First-principles data

When a regular Si-N bond near the interface of nitrided SiO2 on the polar faces of 4H-SiC (0.3 Å into the amorphous SiO2 from interface 1, the Si face, (0001), of 4H-SiC against nitrided SiO2, total charge 0, reaction: among the atoms of Si-N + HCl, a step that breaks Si-C and Cl-H and forms Si-Cl, Si-C and N-H) is calculated with r2SCAN (remark: one path at one site in one model; a more direct path may be much lower; more than one step, with one saddle converged; not checked against measurements), the energy of the transition state with respect to the neutral site plus free HCl is 2.24 eV.